Computed values

r2SCAN+rVV10 with HSE06 band edges run on BeAl2O4 (101)/In (101) interface finished: n-type SBH = 4.11 eV
r2SCAN+rVV10 with HSE06 band edges run on Cd (10-10) contact to monolayer SnSe2 (remark: this method failed a lab check: a barrier's change between two contacts, against spectra) finished: n-type SBH = 0.022 eV, p-type SBH = 1.413 eV
r2SCAN+rVV10 with HSE06 band edges run on Fd-3m LaPt2(100) on P-4m2 AlInAs2(100) [zincblende (110)] (remark: this method failed a lab check: a barrier's change between two metals on one substrate) finished: n-type SBH = 0.58 eV, p-type SBH = 0.82 eV
r2SCAN+rVV10 with HSE06 band edges run on PtCoO2 (0001)/ScTaO4 (110) interface (remark: this method failed a lab check: a barrier's change between two metals on one substrate) finished: n-type SBH = 2.08 eV, p-type SBH = 3.71 eV